First-principles data

Within r²SCAN, Hf5BN4 [I4/m, No. 87] is found to have a cell volume per atom of 12 Å³ per atom.

Within r²SCAN+rVV10, CsHg3 [P63/mmc, No. 194] is found to have a cell volume per atom of 35 Å³ per atom.

Within HSE06+D3, TiTe7S16 [R-3m, No. 166] is found to have a cell volume per atom of 23 Å³ per atom.

Within r²SCAN, ZnAu2SiO4 [Pc, No. 7] is found to have a cell volume per atom of 14 Å³ per atom.

Within r²SCAN, Zn11Pb [I41/amd] is found to have a cell volume per atom of 16 Å³ per atom.

Within r²SCANh, Ba8TaNb15O48 [Cm, No. 8] is found to have a cell volume per atom of 14 Å³ per atom.

Within r²SCAN, ScFeC2 [P4/nmm] (no spin) is found to have a cell volume per atom of 10 Å³ per atom.

Zn3BeS4 [I-42m, No. 121] was studied in r²SCAN+rVV10, where its cell volume per atom equals 18 Å³ per atom.